{"compound": "WPt3", "space_group": "#194", "method": "r²SCAN", "ΔH_f [eV per atom]": -0.22}